DFT results

r2SCAN run on NiRh6Cu (space group C2/m, No. 12) finished: B0 = 254 GPa
r2SCAN run on Ba2AgAu4Sn3 (space group P-4m2, No. 115) finished: interband part of Im ε(ω) at a photon energy of 0.5 eV = 67, interband part of Im ε(ω) at a photon energy of 0.75 eV = 31, interband part of Im ε(ω) at a photon energy of 1 eV = 20, interband part of Im ε(ω) at a photon energy of 1.25 eV = 17, interband part of Im ε(ω) at a photon energy of 1.5 eV = 19, interband part of Im ε(ω) at a photon energy of 2 eV = 21
r2SCAN run on Na3Y(BO3)2 (space group P2_1/c, No. 14) finished: bulk modulus divided by modulus of rigidity = 2.36, longitudinal sound velocity = 5.56 km s⁻¹, transverse speed of sound = 2.89 km s⁻¹, mean sound velocity vm = 3.24 km s⁻¹, TD = 420 K, minimum lattice thermal conductivity κ_min = 1.2 W m-1 K-1
r2SCAN+U run on Sr5FeMo4O15 (space group P1) finished: 44 component of the elastic stiffness tensor in Voigt notation = 94.6 GPa, 55 component of the elastic stiffness tensor in Voigt notation = 83.9 GPa, 66 component of the elastic stiffness tensor in Voigt notation = 97.4 GPa, 14 component of the elastic stiffness tensor in Voigt notation = -6.0 GPa, 15 component of the elastic stiffness tensor in Voigt notation = 0.8 GPa, 16 component of the elastic stiffness tensor in Voigt notation = 1.7 GPa
r2SCAN+rVV10 run on C8H8BrClO (space group P2_1/c, No. 14) finished: formation energy from the elements = -0.15 eV per atom
r2SCAN run on LiTaO3 (space group Pnma) finished: cohesive energy per atom with spin-orbit coupling (SOC) = 6.44 eV per atom
r2SCAN+rVV10 run on Ni2MnS6 (space group C2/m, No. 12) finished: minimum nickel–sulfur bond distance d_min = 2.23 Å, minimum manganese–sulfur bond distance d_min = 2.32 Å
r2SCAN run on Hg2WO4 (space group C2/c, No. 15) finished: effective mass of electrons = 0.61 m_e
r2SCAN+rVV10 shifted to the HSE06 gap run on Na2SmTbSe4 (space group P2/m, No. 10) (remark: 4f levels left out) finished: calculated absorption onset relative to the band gap = 0.85 eV, threshold energy for direct absorption of 10 per micrometer = 3.47 eV, direct absorption coefficient at 589 nm = 0.00 per μm, ideal solar cell efficiency for a 0.5 μm thick absorber with direct absorption only = 1.7 %
r2SCAN+rVV10 run on Co5PtSe12 (space group C2/m, No. 12) finished: formation energy from the elements = -0.31 eV per atom
r2SCAN run on PrRu2Si2 (space group I4/mmm, No. 139) finished: principal component of the electric field gradient at the ruthenium site = 5.75 ×10²¹ V/m², Ru-site field-gradient asymmetry parameter = 0.00, absolute value of the nuclear quadrupole coupling constant of ruthenium = 63.9 MHz, highest zero-field quadrupole resonance frequency of the Ru nuclei = 19.2 MHz, principal component of the electric field gradient at the silicon site = 3.15 ×10²¹ V/m², Si-site field-gradient asymmetry parameter = 0.00
r2SCAN+rVV10 run on Mg3Al2Se6 (space group R3, No. 146) finished: 15 component of the elastic stiffness tensor in Voigt notation = 0.2 GPa
r2SCAN run on Ti2RhGa (space group P4/mmm, No. 123) finished: cell volume per atom = 15.1 Å3/atom
r2SCAN run on La3Mn4Sn4 (space group Immm, No. 71) finished: magnitude of the spin contribution to the manganese magnetic moment in the presence of SOC = 4.04 μ_B
r2SCAN run on Ca3Au8Ga3 (space group C2/m, No. 12) finished: minimum gold–gallium bond distance d_min = 2.49 Å, minimum calcium–gold bond distance d_min = 3.06 Å
r2SCAN run on Cs2CdSn (space group Cmcm) finished: formation energy from the elements = -0.30 eV per atom